{"compound": "pristine Mo(110)", "system": "reaction [C6H5N]H* + InCp → [C6H5N]In* + CpH (InCp = (cyclopentadienyl)indium) at a full inhibitor layer of aniline (bound by aniline → C6H6N* + ½ H2; 2.6 per nm²), 10 Pa gas pressure, 1.54 nm² cell", "method": "transition-state theory on r2SCAN+rVV10", "remark": "not checked against measurements; an unconfirmed saddle; with estimated vibrations", "Arrhenius activation energy at 250 °C, relative to the adsorbed state [eV]": 1.52, "log10 of the prefactor of the reaction from the adsorbed state in s⁻¹ at 250 °C": 12.1, "log10 k_fwd (k_fwd in s⁻¹, adsorbed reactant) at 250 °C": -2.5, "log10(k_−1/s⁻¹) for the reverse step at 250 °C": 5.8, "log10 of the reactive uptake coefficient at 250 °C": -14.3}
{"compound": "pristine Si0.5Ge0.5(100) with tilted dimers in a p(2×2) arrangement", "system": "reaction Si3H8 → SiH(SiH3)2* + H*, 10 Pa gas pressure, 1.22 nm² cell", "method": "transition-state theory on optB88-vdW//r2SCAN+rVV10", "remark": "r2SCAN+rVV10 missed its lab check on sticking probabilities; a lower path may exist; one random arrangement of the alloy", "Arrhenius activation energy at 250 °C, relative to the adsorbed state [eV]": 0.40, "log10 k_fwd (k_fwd in s⁻¹, adsorbed reactant) at 250 °C": 7.8, "log10(k_−1/s⁻¹) for the reverse step at 250 °C": -4.3, "log10 of the reactive uptake coefficient at 250 °C": -1.9}
{"compound": "pristine Cu(111)", "system": "reaction HfCp(NMe2)3 → C11H22HfN3* + H* (by C-H scission; HfCp(NMe2)3 = (cyclopentadienyl)tris(dimethylamido)hafnium) at a full inhibitor layer of isopropanol (bound by iPrOH → C3H7O* + ½ H2; 3.4 per nm²), 1.48 nm² supercell", "method": "r2SCAN+rVV10", "remark": "the inhibitors move aside, over an unknown barrier", "partial charge of the reacting Cu atom at the transition state from Bader analysis [e]": -0.06, "partial charge of the reacting C atom at the transition state from Bader analysis [e]": 0.55, "partial charge of the reacting H atom at the transition state from Bader analysis [e]": -0.26}
{"compound": "β-Si3N4(0001) with surface group densities of 6.0 nm⁻² (OH) and 6.0 nm⁻² (NH)", "system": "reaction N-H* + Mo(PhEt)2 → N-Mo(PhEt)(PhEt·H)* (Mo(PhEt)2 = bis(ethylbenzene)molybdenum), 10 Pa gas pressure, 1.50 nm² cell", "method": "transition-state theory on rev-vdW-DF2//r2SCAN+rVV10", "remark": "this method missed its lab check on sticking probabilities; a lower path may exist; a structure isn't fully relaxed; its electronic state is in doubt; the path runs on past a lower product; the product can fall back, so it assumes a further step that takes 1 s; the slab has a lower form; with estimated vibrations", "common logarithm of the net per-site reaction rate in s⁻¹ at 150 °C, competition from other reactions ignored": -62.6, "common logarithm of the net per-site reaction rate in s⁻¹ at 250 °C, competition from other reactions ignored": -53.5, "common logarithm of the net per-site reaction rate in s⁻¹ at 350 °C, competition from other reactions ignored": -47.4, "common logarithm of the net per-site reaction rate in s⁻¹ at 450 °C, competition from other reactions ignored": -42.9}
{"compound": "a-HfO2 with a surface OH coverage of 6.7 per nm²", "system": "HfCl4 adsorbed on a full inhibitor layer of dichlorodimethylsilane (bound by SiMe2Cl2 + H* → SiC2H6Cl* + HCl; 3.3 per nm²), 1.19 nm² supercell", "method": "transition-state theory on rev-vdW-DF2//r2SCAN+rVV10", "remark": "not checked against measurements; one patch of a glass that a learned potential made; with estimated vibrations", "Arrhenius E_des for intact molecular desorption at 250 °C [eV]": 0.55, "log10(k_des/s⁻¹) for molecular desorption at 150 °C": 11.7, "log10(k_des/s⁻¹) for molecular desorption at 250 °C": 12.9}
{"compound": "TiN(100) (clean surface)", "system": "reaction MoO2(acac)2 → C10H13MoO6* + H* (by C-H scission, on the surface's metal atoms; MoO2(acac)2 = bis(acetylacetonato)dioxomolybdenum) at a full inhibitor layer of butanethiol (bound by BuSH → C4H9S* + ½ H2; 5.6 per nm²), 1.78 nm² supercell", "method": "r2SCAN+rVV10", "remark": "not checked against measurements; from a constrained structure, not a true saddle; the reference layer relaxed to a lower form", "apparent activation energy relative to the separated reactants [eV]": 3.54, "change in transition-state energy due to the inhibitor (inhibited − uninhibited, most favorable site on each) [eV]": 7.86}
{"compound": "NiAl(110) (clean surface)", "system": "reaction Hf(OtBu)4 → Hf(OtBu)3* + OtBu* (Hf(OtBu)4 = tetrakis(tert-butoxo)hafnium), 10 Pa gas pressure, 0.92 nm² cell", "method": "transition-state theory on r2SCAN+rVV10", "remark": "this method missed its lab check on sticking probabilities; crowded by its periodic images; the product can fall back, so it assumes a further step that takes 1 s; the saddle may be that of another motion; with estimated vibrations", "common logarithm of the net per-site reaction rate in s⁻¹ at 150 °C, competition from other reactions ignored": -12.4, "common logarithm of the net per-site reaction rate in s⁻¹ at 250 °C, competition from other reactions ignored": -12.2, "common logarithm of the net per-site reaction rate in s⁻¹ at 350 °C, competition from other reactions ignored": -13.6, "common logarithm of the net per-site reaction rate in s⁻¹ at 450 °C, competition from other reactions ignored": -14.5}
{"compound": "amorphous Ta2O5 with 4.7 OH per nm²", "system": "reaction Mo(MeCp)(CO)2(NO) → Mo(MeCp)(CO)(NO)* + CO (Mo(MeCp)(CO)2(NO) = dicarbonyl(methylcyclopentadienyl)(nitrosyl)molybdenum), 1.27 nm² cell", "method": "optB88-vdW//r2SCAN+rVV10", "remark": "not checked against measurements; one patch of a glass that a learned potential made; other bonds change too; the slab has a lower form", "energy of the adsorbed products relative to the separated reactants [eV]": -0.27, "reaction energy including product desorption, relative to the separated reactants [eV]": -0.02, "product desorption energy [eV]": 0.25}
{"compound": "Si(100)(2×1) with each dimer carrying one OH and one H, the OH all on one side of the dimer row, vs. amorphous SiO2 with 4.1 OH/nm²", "system": "initial uptake of bis(cyclopentadienyl)ruthenium with no inhibitor, at 10 Pa precursor", "method": "transition-state theory on rev-vdW-DF2//r2SCAN+rVV10 (no better than guessing on published processes)", "remark": "this method missed its lab check on sticking probabilities; first steps on ideal surfaces, not a film's selectivity; one patch of a glass that a learned potential made; the slab has a lower form; this approach missed its lab check on selectivity; uptake on hydroxylated Si may be too high", "lg of the hydroxylated Si/SiO2 uptake rate ratio at 150 °C": -2.2, "lg of the hydroxylated Si/SiO2 uptake rate ratio at 250 °C": -2.3, "lg of the hydroxylated Si/SiO2 uptake rate ratio at 350 °C": -2.6}
{"compound": "ruthenium (0001) surface with an ordered (2×2) oxygen adlayer in hcp hollows at 1/4 monolayer coverage", "system": "reaction [C4H9S]* + MoO2Cl2 → Cl* + [C4H9S]MoO2Cl at a full inhibitor layer of butanethiol (bound by BuSH → C4H9S* + ½ H2; 5.7 per nm²), less one molecule per cell,, 1.76 nm² supercell", "method": "optB88-vdW//r2SCAN+rVV10", "remark": "not checked against measurements; the reference layer relaxed to a lower form", "energy of the adsorbed products relative to the separated reactants [eV]": -0.25, "reaction energy including product desorption, relative to the separated reactants [eV]": 1.40}
{"compound": "OH-terminated a-MoO3 (4.1 OH/nm²) as a model for molybdenum native oxide", "system": "reaction C4H10O3P* + H2O → BuPO3H2 + OH* at a full inhibitor layer of butylphosphonic acid (bound by BuPO3H2 + OH* → PC4H10O3* + H2O; 3.4 per nm²), 1.46 nm² supercell", "method": "ωB97M-V//r2SCAN+rVV10", "remark": "r2SCAN+rVV10 missed its lab check on layers' densities and losses; one patch of a glass that a learned potential made", "reaction energy including product desorption, relative to the separated reactants [eV]": 1.14}
{"compound": "H-terminated 4H-SiC(0001) (one H per surface Si atom)", "system": "reaction Si-H* + Hf(MeCp)2Me(OMe) → Si-Hf(MeCp)2(OMe)* + CH4 (Hf(MeCp)2Me(OMe) = methoxo(methyl)bis(methylcyclopentadienyl)hafnium), 10 Pa gas pressure, 0.98 nm² cell", "method": "transition-state theory on r2SCAN+rVV10", "remark": "this method missed its lab check on sticking probabilities; a lower path may exist; on the hexagonally stacked one of this polytype's two terraces", "common logarithm of the net per-site reaction rate in s⁻¹ at 150 °C, competition from other reactions ignored": -24.6, "common logarithm of the net per-site reaction rate in s⁻¹ at 250 °C, competition from other reactions ignored": -20.4, "common logarithm of the net per-site reaction rate in s⁻¹ at 350 °C, competition from other reactions ignored": -17.5, "common logarithm of the net per-site reaction rate in s⁻¹ at 450 °C, competition from other reactions ignored": -15.4}
{"compound": "disordered RuO2 adlayer on Ru(0001) with surface OH coverage of 3.8 per nm² (model of native RuOx on Ru)", "system": "reaction O-H* + Ru(EtCp)2 → O-Ru(EtCp)* + EtCpH (Ru(EtCp)2 = bis(ethylcyclopentadienyl)ruthenium), 1.57 nm² supercell", "method": "r2SCAN+rVV10", "remark": "one patch of a glass that a learned potential made", "dTS(H–C) of the bond formed in the reaction [Å]": 1.37, "dTS(Ru–O) of the bond formed in the reaction [Å]": 2.11, "dTS(O–H) of the bond cleaved in the reaction [Å]": 1.25, "minimum possible magnitude of the transition state's imaginary frequency [cm⁻¹]": 1345}
{"compound": "pristine W(110)", "system": "reaction MoCl5 → MoCl4* + Cl* at a full inhibitor layer of phenol (bound by phenol → C6H5O* + ½ H2; 2.7 per nm²), less one molecule per cell,, 1.48 nm² supercell", "method": "r2SCAN+rVV10", "partial charge of the reacting W atom at the transition state from Bader analysis [e]": 0.28, "partial charge of the reacting Mo atom at the transition state from Bader analysis [e]": 1.21, "partial charge of the reacting Cl atom at the transition state from Bader analysis [e]": -0.61}
{"compound": "GaN(0001) with 0.75 ML OH + 0.25 ML H2O on the surface Ga atoms", "system": "RuO4 adsorbed, 1.05 nm² supercell", "method": "HSE06-D3(BJ)//r2SCAN+rVV10", "remark": "not checked against measurements; the polar slab has an unscreened field; the slab has a lower form", "non-dissociative adsorption energy (negative if bound) [eV]": -0.45}
{"compound": "Si(100)-(2×1):H with one H per dimer atom", "system": "reaction Si-H* + Mo(NtBu)2(NMe2)2 → Si-(Mo(NtBu)2(NMe2)2·H)* (Mo(NtBu)2(NMe2)2 = bis(tert-butylimido)bis(dimethylamido)molybdenum), 2.36 nm² supercell", "method": "rev-vdW-DF2//r2SCAN+rVV10", "remark": "r2SCAN+rVV10 missed its lab check on barriers", "activation barrier from the adsorbed state [eV]": 1.10, "apparent activation energy relative to the separated reactants [eV]": 0.47}
{"compound": "methylated amorphous SiO2 (a model of SiOCH), with 2.8 Si-CH3 and 1.4 OH per nm²", "system": "reaction O-[C3H9Si]* + Cu(hfac)2 → O-Cu(hfac)* + [C3H9Si]hfac (Cu(hfac)2 = bis(hexafluoroacetylacetonato)copper) at a full inhibitor layer of (dimethylamino)trimethylsilane (bound by SiMe3(NMe2) + H* → SiC3H9* + C2H7N; 0.7 per nm²), 1.45 nm² cell", "method": "ωB97M-V//r2SCAN+rVV10", "remark": "not checked against measurements; an unconfirmed saddle; crowded by its periodic images; one patch of a glass that a learned potential made; the slab may have a lower form", "activation barrier from the adsorbed state [eV]": 1.93}
{"compound": "hydroxylated monoclinic ZrO2(-111) facet bearing 4.5 bridging OH groups per square nanometer", "system": "reaction O-H* + MoO2(acac)2 → O-MoO(OH)(acac)2* (MoO2(acac)2 = bis(acetylacetonato)dioxomolybdenum), 1.33 nm² supercell", "method": "rev-vdW-DF2//r2SCAN+rVV10", "remark": "r2SCAN+rVV10 missed its lab check on barriers; crowded by its periodic images", "apparent activation energy relative to the separated reactants [eV]": -0.39}
{"compound": "hexagonal-phase La2O3(0001) hydroxylated to 10.0 OH groups/nm²", "system": "MoCl5 adsorbed, 10 Pa gas pressure, 1.20 nm² cell", "method": "transition-state theory on ωB97M-V//r2SCAN+rVV10", "remark": "not checked against measurements; includes a rearrangement of the surface; the slab has a lower form; the surface has many forms, and lower ones may exist", "log₁₀ of the equilibrium fractional surface coverage of the undissociated molecule at 250 °C, reactions excluded": 0.0}
{"compound": "amorphous TiO2 with 4.1 OH per nm², carrying the product of O-H* + Mo(PhEt)2 → O-Mo(PhEt)(PhEt·H)*", "system": "reaction Mo(PhEt)(PhEt·H)* + H2 → Mo(PhEt·H)(H2)* + PhEt (with the co-reactant's H-H bond parted), 1.46 nm² cell", "method": "HSE06-D3(BJ)//r2SCAN+rVV10", "remark": "not checked against measurements; one patch of a glass that a learned potential made; the precursor's own reaction is doubtful", "reaction energy including product desorption, relative to the separated reactants [eV]": 1.00}
{"compound": "wurtzite CoO(0001) with 5.7 bridging OH per nm² (a model of native cobalt oxide)", "system": "reaction Ru(acac)2(CO)2 → RuC12H14O6* (in which the surface's O-H bond parts; Ru(acac)2(CO)2 = bis(acetylacetonato)dicarbonylruthenium), 1.40 nm² supercell", "method": "r2SCAN+rVV10", "partial charge of the reacting O atom at the transition state from Bader analysis [e]": -1.14, "partial charge of the reacting H atom at the transition state from Bader analysis [e]": 0.59, "partial charge of the reacting C atom at the transition state from Bader analysis [e]": 1.04}
{"compound": "pristine Co(0001)", "system": "reaction CoCp(CO)2 → Co(C5H5)(CO)* + CO* (CoCp(CO)2 = dicarbonyl(cyclopentadienyl)cobalt) at a full inhibitor layer of (dimethylamino)trimethylsilane (bound by SiMe3(NMe2) → SiC5H14N* + ½ H2; 2.0 per nm²), less one molecule per cell,, 10 Pa gas pressure, 1.47 nm² cell", "method": "transition-state theory on optB88-vdW//r2SCAN+rVV10", "remark": "not checked against measurements; the product can fall back, so it assumes a further step that takes 1 s; with estimated vibrations", "common logarithm of the net per-site reaction rate in s⁻¹ at 150 °C, competition from other reactions ignored": 3.2, "common logarithm of the net per-site reaction rate in s⁻¹ at 250 °C, competition from other reactions ignored": 2.7, "common logarithm of the net per-site reaction rate in s⁻¹ at 350 °C, competition from other reactions ignored": 2.3}
{"compound": "hydroxylated wurtzite ZnO(0001) (5.6 bridging OH/nm²)", "system": "reaction Hf(NMe2)4 → Hf(NMe2)3* + NMe2* (Hf(NMe2)4 = tetrakis(dimethylamido)hafnium) at a full inhibitor layer of butanethiol (bound by BuSH + OH* → C4H9S* + H2O; 5.5 per nm²), 10 Pa gas pressure, 1.44 nm² cell", "method": "transition-state theory on rev-vdW-DF2//r2SCAN+rVV10", "remark": "not checked against measurements; from a constrained structure, not a true saddle; the final products' energy is unknown; the polar slab has an unscreened field; with estimated vibrations", "common logarithm of the net per-site reaction rate in s⁻¹ at 150 °C, competition from other reactions ignored": -128.6, "common logarithm of the net per-site reaction rate in s⁻¹ at 250 °C, competition from other reactions ignored": -105.5, "common logarithm of the net per-site reaction rate in s⁻¹ at 350 °C, competition from other reactions ignored": -89.8}
{"compound": "a-Al2O3 with a surface OH coverage of 7.2 per nm²", "system": "reaction O-[C10H23Si]* + MoO2Cl2 → O-MoOCl2(O[C10H23Si])* at a full inhibitor layer of (dimethylamino)dimethyl(octyl)silane (bound by SiMe2(nOct)(NMe2) + H* → SiC10H23* + C2H7N; 2.7 per nm²), 1.11 nm² supercell", "method": "optB88-vdW//r2SCAN+rVV10", "remark": "not checked against measurements; one patch of a glass that a learned potential made; the slab has a lower form", "energy of the adsorbed products relative to the separated reactants [eV]": -0.90}